{"formula": "H-passivated Si(111) slab, one H per top Si atom, with 5.2 HF per square nanometre adsorbed on it", "case": "1.15 nm² surface cell", "xc": "r2SCAN+rVV10", "remark": "a rebuilt layer, which a real surface needn't reach; from a provisional projection", "mean ICOHP of the intact back bonds to Si before the modification (lifted surface Si bonded to 2 F of the added atoms) [eV]": -5.55, "mean ICOHP of the intact back bonds to Si after the modification (lifted surface Si bonded to 2 F of the added atoms) [eV]": -5.91}